At the HSEsol level, Y2ScInN4 (Cm) shows a calculated electronic band gap of 1.93 eV.
According to PBE+D3(BJ), Be2CLi2Se (P4mm, no. 99) (remark: without LO-TO splitting) has a maximum zone-center phonon frequency (no LO-TO splitting) of 689 1/cm.
At the GGA-PBEsol level, InSe (I4/mcm, no. 140) shows a density ρ of 6.135 g/cm3, a mean nearest-neighbor separation of 2.801 Å, a lattice constant a of 7.907 Å, a unit-cell edge length c of 6.711 Å and a mean distance between the selenium site and the 2 closest atoms of 2.616 Å. In experiments on InSe (phase not stated), the density is 5.55 g/cm³.
At the r²SCAN level, CSi4Sn3 (Pm, no. 6) (at 2 GPa) (remark: doubtful: the k-mesh, or the interpolation on it, may be too coarse) shows a N(E) within ~0.2 eV of E_F of 0.184 states/eV per atom.
At the MACE-MPA-0 (machine-learned potential) level, HfO6SnZn2 (R3, no. 146) (remark: without LO-TO splitting) shows a maximum zone-center phonon frequency (no LO-TO splitting) of 704 1/cm.
At the rVV10 level, MoTe4W (P-6m2, no. 187) shows a lattice constant a of 3.605 Å, a unit-cell edge length c of 14.27 Å, a density ρ of 8.171 g/cm3 and a mean nearest-neighbor separation of 2.772 Å.
According to GGA-PBEsol, Cu2InGaO4 (P-3m1) has a lattice constant a of 3.138 Å, a unit-cell edge length c of 11.54 Å, a density ρ of 6.338 g/cm3, a mean nearest-neighbor separation of 1.899 Å, a shortest In–X distance (X in the first shell) of 2.146 Å and a distance from indium to the furthest atom in its first coordination sphere of 2.146 Å.
According to GGA-PBEsol, GaAlN2 (P3m1) (-1.5% uniaxial strain along [1-100]) has a lowest zone-centre optic mode frequency (negative when imaginary) of 177.9 1/cm.
According to PBE+U, KO13V8 (P1, no. 1) has a cell volume per atom of 11.7 A^3/atom.
At the GGA-PBEsol level, CoIrRuW (Pmmm, no. 47) shows a lowest zone-centre optic mode frequency (negative when imaginary) of 99.05 1/cm.
At the GGA-PBEsol level, Hf3P2S3 (P-62m) (+3.6% uniaxial strain along [11-20]) shows an avg. transverse strain ε_T of -0.971 %.
At the GGA-PBEsol level, CdS (P6_3mc, no. 186) (remark: doubtful) shows a static ε_r of 9.8. When CdS (hexagonal, P63mc) is measured, the static permittivity is 8.9 (single crystal).
According to WC, Na6OS5 (P3, no. 143) (+2% uniaxial strain along [1-100]) has a calculated electronic band gap of 0.80 eV.
At the MACE-MPA-0 (machine-learned potential) level, BaHfS3 (P63/mmc) (remark: doubtful: the cell is unstable against strain in DFT) shows a c11 of 66.96 GPa, a c12 of 26.64 GPa, a c13 of 13.66 GPa, a c33 of 126.6 GPa and a c44 of -14.21 GPa.
According to DFT-LDA, InScO3 (R-3) has a cell volume per atom of 11.7 A^3/atom.
At the GGA-PBEsol level, YAlSi2O7 (C2) shows a density ρ of 3.924 g/cm3, a mean nearest-neighbor separation of 1.703 Å, a lattice constant a of 6.509 Å, a cell parameter along the b axis of 8.229 Å, a unit-cell edge length c of 4.560 Å and an interaxial angle β in the conventional cell of 100.2 deg.